Simulation summary

At the WC level, the (110) facet of Sc₂SiSe (space group Cmcm) (7.6 Å film) shows a WF of 2.79 eV. At the r2SCAN level, a neutral platinum-site vacancy (V_Pt) (site 1 of 5) in Ni₃Pt₅Si₈ (space group Pm) (32-atom cell) shows a DOS near E_F (about ±0.4 eV) of 0.242 states/eV per atom. According to TASK, the (001) facet of IrK₂Cl₂Br₄ (space group C2/m) (17.5 Å film) has a magnetization M of 0.11 μB per atom. According to PBEsol, the (100) facet of Zn₃Mg₂S₅ (space group Imm2) (7.7 Å film) has a specific surface energy of 0.55 J/m^2. According to r2SCAN, Cd substituting for Ti in MgTi2O4 (space group I41/amd) (1 in 8) has a substitution energy of 3.60 eV. According to r²SCAN+SOC, the (0001) facet of Ir₃V (space group P6₃/mmc) (8.6 Å film) has a computed band gap of 0.00 eV. According to HSE03, Ti₂CF₂ MXene has a DOS near E_F (about ±0.4 eV) of 0.271 states/eV per atom. At the HSE06 level, In₅Rh₆La (space group Cmmm) shows a DOS near E_F (about ±0.4 eV) of 0.274 states/eV per atom. At the r2SCAN level, Hf3V3Nb2Co4 (space group I4/mmm) (remark: doubtful: it relaxed to a cell whose proportions differ from the given one's by over 8%) shows an average volume per atom of 15.4 Å³ per atom. According to r²SCAN+SOC, the (001) facet of Ga₂Zn₃Ag₂ (space group C2/m) (13.0 Å film) (remark: doubtful: it includes the strain energy of another functional's geometry) has a specific surface energy of 0.65 J/m^2. At the r2SCAN level, the (110) facet of Ga₄CuCo₅ (space group P4/mmm) (8.0 Å film) shows a WF of 4.52 eV. At the r2SCAN level, BaPtTe (space group Cmcm) shows an average volume per atom of 29.2 Å³ per atom. According to r2SCAN, a sheet of SnMgSi₂O₆ has a computed largest spacing between adjacent energy levels near the Fermi level of 4.215 eV and a computed ε(lowest unoccupied) − ε(highest occupied) of 4.215 eV. According to mBEEF, the (112̄0) facet of Zn₄CdS₂Se₃ (space group R3m) (7.9 Å film) has an ionization potential of 6.34 eV. According to WC, HfTiZr4Ga4 (space group P4/m) (remark: doubtful: it includes the strain energy of another functional's geometry) has a HfZr₂Ga₂–TiZr₂Ga₂ mixing energy (P4/mbm endmembers as reference) of 3.829 meV/atom. According to SCAN+rVV10, Ta₄SeS₇ (space group R3m) has a DOS near E_F (about ±0.4 eV) of 0.426 states/eV per atom and a TaSe₂–TaS₂ mixing energy (R3̄m endmembers as reference) of 0.521 meV/atom.